Calculations on ZrMn6GaPb5 (P-6m2) with r2SCAN meta-GGA (remark: not the ground state) yield an elastic stiffness coefficient c13 of 29.11 GPa, an elastic stiffness coefficient c33 of 122.4 GPa, an elastic stiffness coefficient c44 of 29.07 GPa, a maximum spin magnetic moment on a single atom of 4.043 μB, a ν (Hill average) of 0.248 and an aggregate compressional wave velocity VP of 3.356 km/s.
With r2SCAN meta-GGA, we obtain for Sc2NbSbO8 (Cmmm, no. 65) a formation enthalpy of -3.0 eV per atom.